First-principles data

Crystal & Space group & System & Theory & Computed band-gap energy [eV] \\
\hline
MnAg3Se4 & I-42m, No. 121 & spins alternating (101) planes & r²SCAN & 0.00 \\
SnGe5Pb2 & Pmm2, No. 25 & -2.25% uniaxial strain along [001] & HSE06 & 0.00 \\
BaSrMg2Si2 & P4mm, No. 99 & -3.6% uniaxial strain along [100] & LDA & 0.00 \\
BiAs7O12 & P1 & - & HSE06+D3(BJ) & 3.62 \\